Calculated properties

bixbyite In2O3 (Ia-3), Zn on In's site next to interstitial H, charge +1, spin 1/2, on the In site with 6 O at a mean 2.19 Å, about C1 symmetry, nucleus: In with 6 O at 2.12 to 2.27 Å, 2.27 Å from the atom with the most spin by DD-PBE0 on HSE06 geometries (remark: the isotropic part lacks core polarization) -> A_iso(¹¹⁵In) -50.2 MHz, anisotropic ¹¹⁵In hyperfine interaction constant b (A∥ = a + 2b) -2.11 MHz
gaseous Fe(CO)3(CNMe), name: tricarbonyl(methyl isocyanide)iron by ωB97M-V//ωB97X-D3(BJ) -> Fe(3d) character of the attached electron's orbital at the anion's equilibrium geometry 39 %, C(2p) character of the attached electron's orbital at the anion's equilibrium geometry 35 %, N(2p) character of the attached electron's orbital at the anion's equilibrium geometry 10 %, O(2p) character of the attached electron's orbital at the anion's equilibrium geometry 6 %, RMS radius of the excess-electron orbital in the relaxed anion 1.9 Å
cyclo[CCHCHCHCH] adsorbed on Si-terminated MnP-type RhSi(011) (axes b < a < c) by rev-vdW-DF2 -> net Bader charge of the adsorbate -1.06 e, adsorption-induced work function change at a coverage of one adsorbate per 1.58 nm² -0.36 eV, highest harmonic wavenumber of the adsorbate 3126 cm⁻¹
low quartz (silicon(IV) oxide), complex of a Hf dopant on a Si site and an O vacancy, total spin moment of 1 μB in the +1 charge state and 0 μB in the 0 charge state by hybrid DFT (HSE06) (remark: one charge is never the lowest (negative U); such values missed their lab check) -> PL band width W(0 K) for electron capture by the +1 state 0.70 eV, emission linewidth at 0 K for hole capture by the 0 charge state 0.66 eV
gaseous RhOF2, name: difluorooxorhodium by r2SCAN-D4//ωB97X-D3(BJ) (remark: not checked against measurements; a ground state's spin is unsure) -> adiabatic ionisation energy 11.06 eV
O vacancy in amorphous In–Ga–O with a cation ratio In:Ga of 3:1, sample average by DFT (r2SCAN) (remark: a learned potential made the glass; not checked against measurements; the RPA puts such levels lower in energy; some of its traps are shallow in r2SCAN, and may ionise in a larger cell) -> depth of the thermodynamic transition level ε(+2/0) below the CBM, using the most stable site for each charge -0.66 eV
O vacancy near the interface between amorphous HfO₂ and monolayer WSe₂, HfO₂ on top, within amorphous HfO₂ at 3.5 Å from interface 2, bonded neighbors of site: 4 Hf, E_F − E_V(monolayer WSe₂) = 0, vs. molecular O₂ by r2SCAN+rVV10 (remark: one site in one model; not converged with the cell's size; not checked against measurements) -> E^f (q = +1) 4.92 eV
amorphous TiO₂ with 4.1 OH/nm², inhibitor layer of pyridine (bound by pyridine + H* → C5H6N*), 1.46 nm² supercell by ωB97M-V//r2SCAN+rVV10 (remark: r2SCAN+rVV10 missed its lab check on layers' densities and losses; one more molecule would fit; one patch of a glass that a learned potential made) -> coverage-dependent reaction energy per added molecule (0.7 to 1.4 molecules per nm²) -1.05 eV, coverage-dependent reaction energy per added molecule (1.4 to 2 molecules per nm²) -0.79 eV